When a Mo$_3$Ru/a-Al$_2$O$_3$ stack is calculated with r2SCAN meta-GGA (remark: a learned potential made the glass; this method failed a lab check: effective work function on HfO₂), the effective work function of the metal on the dielectric is 4.097 eV.

When a crystalline Cr$_3$Ru/a-HfO$_2$ stack, with 2 O/nm² at the interface is calculated with r2SCAN meta-GGA (remark: a learned potential made the glass; this method failed its lab check), the effective work function of the metal on the dielectric is 4.104 eV.

We ran r2SCAN meta-GGA on a crystalline Ru$_3$Ni/a-HfSiO$_4$ stack, with 2 O/nm² at the interface (remark: a learned potential made the glass; this method failed its lab check) and found that its effective work function of the metal on the dielectric is 5.108 eV.

When PdW on amorphous SiO2 is calculated with r2SCAN meta-GGA (remark: a learned potential made the glass), the effective work function of the metal on the dielectric is 4.463 eV, the work function of the separated electrode is 4.393 eV and the unrelaxed work of separation is 0.577 J m⁻².

When a V/a-SiO$_2$ stack is calculated with r2SCAN meta-GGA (remark: a learned potential made the glass), the effective work function of the metal on the dielectric is 3.928 eV, the work function of the separated electrode is 3.874 eV and the unrelaxed work of separation is 2.863 J m⁻².

We ran r2SCAN meta-GGA on a crystalline Hf$_3$NbN$_4$/a-HfO$_2$ stack, with 4.5 O/nm² at the interface (remark: a learned potential made the glass; this method failed its lab check) and found that its effective work function of the metal on the dielectric is 4.227 eV.

We ran r2SCAN meta-GGA on crystalline IrZn on amorphous Al2O3 with 4.5 O/nm² between them (remark: a learned potential made the glass; this method failed its lab check) and found that its effective work function of the metal on the dielectric is 5.654 eV.

We ran r2SCAN meta-GGA on largely disordered SrTi on amorphous ZrO2 with 2 O/nm² between them (remark: a learned potential made the glass; this method failed its lab check) and found that its effective work function of the metal on the dielectric is 3.573 eV.

When crystalline TiN on amorphous HfO2 with 7 O/nm² between them is calculated with r2SCAN meta-GGA (remark: a learned potential made the glass; this method failed its lab check), the effective work function of the metal on the dielectric is 5.674 eV.

We ran r2SCAN meta-GGA on a largely disordered Ir$_3$La/a-HfO$_2$ stack, with 4.5 O/nm² at the interface (remark: a learned potential made the glass; this method failed its lab check) and found that its effective work function of the metal on the dielectric is 4.378 eV.

When a crystalline Re$_3$Cr/a-Al$_2$O$_3$ stack, with 7 O/nm² at the interface is calculated with r2SCAN meta-GGA (remark: a learned potential made the glass; this method failed its lab check), the effective work function of the metal on the dielectric is 5.330 eV.

We ran r2SCAN meta-GGA on a Mo$_3$Co/a-ZrO$_2$ stack (remark: a learned potential made the glass; this method failed a lab check: effective work function on HfO₂) and found that its effective work function of the metal on the dielectric is 4.042 eV.